Simulation summary

compound, symmetry, case, expt., method, calculated VBM–CBM gap [eV]
MnFe6Ge6, P6/mmm, -, -, LDA, 0.00
rhombohedral In₅N₄P (112̄0), R3m, 3.6 Å thin film, -, HSE12, 2.43
MgBe5NiO8, Immm, -, -, HSE12, 3.96
triclinic CLa₆N₂ (110), P1̄, 6.2 Å thin film, -, HSE, 0.00
MgLaCuP2, P3m1, -, -, r²SCAN, 0.72
orthorhombic O₄Pb₃ (100), Pbam, 6.8 Å thin film, "bulk O4Pb3 (red lead, P42/mbc): band gap 2.25 eV", HISS, 3.16
cubic AgAuScY, F4̄3m, -, -, GGA-PBEsol, 0.00
tetragonal GaNi₅Se₂, I4/mmm, "2D sheet, 2 layers thick", -, HSE, 0.00
monoclinic Cl₄Cs₂O₂Pu (001), C2/m, 11.8 Å thin film, -, HSEsol, 2.88
PdPt3Si4, Pm, -, -, HISS, 0.00
orthorhombic Ga₂HfZn₂ (001), Cmcm, 7.7 Å thin film, -, HSE, 0.00
YZr3C2S2, P3m1, -, -, HSE, 0.00
orthorhombic Cd₄HgS₅ (100), Imm2, 8.3 Å thin film, -, TASK, 2.57
monoclinic CdS₂Te₃Zn₄ (010), Cm, 4.2 Å thin film, -, HISS, 3.69
trigonal AsHf₄PSb₂ (112̄0), P3̄m1, 9.5 Å thin film, -, optB88-vdW, 0.00
cubic InIr₄Se₈, F4̄3m, -, -, HSE, 0.00